| Crystal | Symmetry | Functional | Result | experiment |
|---|---|---|---|---|
| Sr2Fe2O5 | Pbcm | r2SCAN+U | density 4.98 g/cm³; energy above competing phases -18 meV/atom | - |
| Sc₂WO₅ | P2₁/c | DFT (r2SCAN) | density 6.45 g/cm³; energy above competing phases 60 meV/atom; cohesive energy 6.93 eV/atom; states at Fermi level 0.05 per eV per atom | - |
| Sc₄BBi₂ | P3̄m1 | DFT (r2SCAN) | density 6.29 g/cm³; cohesive energy 4.50 eV/atom; states at Fermi level 0.52 per eV per atom | - |
| ScIn₃S₆ | P3m1 | r2SCAN+rVV10 | density 4.13 g/cm³; energy above competing phases 10 meV/atom; cohesive energy 4.18 eV/atom | - |
| CrIr₂Ag | P4/mmm | DFT (r2SCAN) | density 15.54 g/cm³; energy above competing phases 48 meV/atom; cohesive energy 5.29 eV/atom; states at Fermi level 0.72 per eV per atom | - |
| NiAs₂S₄ | P2₁/c | r2SCAN+rVV10 | density 3.98 g/cm³; cohesive energy 3.46 eV/atom; states at Fermi level 0.349 per eV per atom | - |
| TiVN₂ | C2/c | DFT (r2SCAN) | density 5.68 g/cm³; energy above competing phases 27 meV/atom; cohesive energy 6.35 eV/atom; states at Fermi level 0.12 per eV per atom | - |
| Zn₃As₂ | P4₂/nmc | r2SCAN+rVV10 | density 5.80 g/cm³; cohesive energy 2.42 eV/atom | Zn3As2 (tetragonal): density 5.58 g/cm³ |